compound & case & functional & remark & maximum directional κ$_L$ at 300 K from the r2SCAN+U phonon Boltzmann transport equation [W/(m·K)] & r2SCAN+U BTE mean phonon thermal conductivity at 300 K neglecting phonon-isotope scattering [W/(m·K)] & κ$_{ph}$,a (300 K, r2SCAN+U BTE) [W/(m·K)] & b-axis κ$_L$ at 300 K from the phonon BTE with r2SCAN+U [W/(m·K)] & c-axis lattice thermal conductivity at 300 K from the Boltzmann transport equation with r2SCAN+U [W/(m·K)] \\
\hline
trirutile-type nickel antimonate & temperature: 300 & r²SCAN+U & without scattering by spins & 35.17 & 31.64 & 28.90 & 28.90 & 35.17 \\